Computed values

Q: What does GFN1-xTB (tight binding) give for ordered InP0.875As0.125 in Cm (-2% equibiaxial strain in (010))?
A: The total energy per atom referenced to zero strain is 7.123 meV atom⁻¹ and the mean in-plane stress σ_∥ (positive = tensile) is -2.130 GPa.

Task: estimate the PET-OMat-S (machine-learned potential) result for ordered Ge1.5Si1.5N4 in P-6 (+1.6% equibiaxial strain in (11-20)).
Answer: total energy per atom referenced to zero strain 7.137 meV atom⁻¹ and mean in-plane stress σ_∥ (positive = tensile) 6.011 GPa

Q: What does PBEsol give for ZrGeO4 in Cmmm (+3% uniaxial strain along [100], other dimensions held)?
A: The total energy per atom referenced to zero strain is 12.05 meV atom⁻¹ and the uniaxial stress σ (positive in tension) is 11.61 GPa.

Q: What does Stillinger-Weber (force field) give for Cd2SSe in P3m1 (+1.5% uniaxial strain along [0001])?
A: The total energy per atom referenced to zero strain is 1.793 meV atom⁻¹ and the uniaxial stress σ (positive in tension) is 1.443 GPa.